Calculated properties

We ran HSE on a Si atom (bonded to 3 Si at 2.35 to 2.41 Å; 0.0 Å from the defect's centre; 0.9 Å into the Si from the interface) at a Si dangling bond (backed by three Si, a model of the Pb1 centre) (charge -1; 0.9 Å into the Si from the interface) in a stack of (001)Si/SiO2 structure (model no. 2) (remark: one small model of the interface) and found that its ground-state Si partial charge from intrinsic atomic orbitals is -0.38 e.
When a Si atom (bonded to 4 Si at 2.31 to 2.47 Å; 0.0 Å from the defect's centre; 0.5 Å into the Si from the Si/SiO2 interface at the channel's upper face) at a Si dangling bond (backed by three Si) (charge -1; 0.5 Å into the Si from the Si/SiO2 interface at the channel's upper face) in a stack of HfO2 on (001) Si with a nitrided SiO2 IL is calculated with HSE (remark: one small model of the interface), the ground-state Si partial charge from intrinsic atomic orbitals is -0.17 e.
When a Si atom (bonded to 4 N at 1.65 to 1.77 Å; 3.1 Å from the defect's centre; 2.8 Å into the amorphous Si3N4 from the interface at the metal face (0001) of Al0.25Ga0.75N) at interstitial H (charge +1; 1.5 Å into the amorphous Si3N4 from the interface at the metal face (0001) of Al0.25Ga0.75N) in a stack of Si3N4 on the polar faces of Al0.25Ga0.75N is calculated with HSE (remark: one small model of the interface), the ground-state Si partial charge from intrinsic atomic orbitals is 1.45 e.
When a Si atom (bonded to 1 O at 1.64 Å and 3 C at 1.88 to 1.89 Å; 2.2 Å from the defect's centre; 0.3 Å into the 4H-SiC from the interface at the C face (000-1) of 4H-SiC) at interstitial C (charge 0; 2.4 Å into the 4H-SiC from the interface at the C face (000-1) of 4H-SiC) in a stack of SiO2 on the basal planes of 4H-SiC is calculated with HSE (remark: one small model of the interface), the ground-state Si partial charge from intrinsic atomic orbitals is 1.33 e.
When a Si atom (bonded to 4 O at 1.59 to 1.77 Å; 1.8 Å from the defect's centre; 4.2 Å into the amorphous Si4O5N2 from the interface) at an N vacancy (charge +1; 3.0 Å into the amorphous Si4O5N2 from the interface) in a stack of Si4O5N2/Si(001) is calculated with HSE (remark: one small model of the interface; atoms move off their sites), the ground-state Si partial charge from intrinsic atomic orbitals is 1.82 e.
We ran HSE on a Si atom (bonded to 3 N at 1.87 to 1.97 Å; 0.0 Å from the defect's centre; 2.3 Å into the amorphous Si3N4 from the interface) at a Si dangling bond (backed by three N) (charge -1; 2.3 Å into the amorphous Si3N4 from the interface) in a stack of SiO2 over Si3N4 (model #2) (remark: one small model of the interface) and found that its ground-state Si partial charge from intrinsic atomic orbitals is 0.57 e.